DFT results

formula & system & theory & remark & net atomic charge on the attacked As (Bader) [e] & QTAIM charge of the leaving Se atom [e] & QTAIM charge of the molecule's F atom [e] & transferred-H Bader charge [e] \\
\hline
amorphous-phase As2Se3 & reaction As-Se + HF → As-F + H-Se of one molecule with one As-Se bond, pre-reaction complex at a representative 2.41 Å As–Se bond, attacked As coordinated by 3 Se, leaving Se by 2 As at 94° to that bond & r2SCAN+rVV10 & a learned potential made the glass & 0.52 & -0.34 & -0.82 & 0.72 \\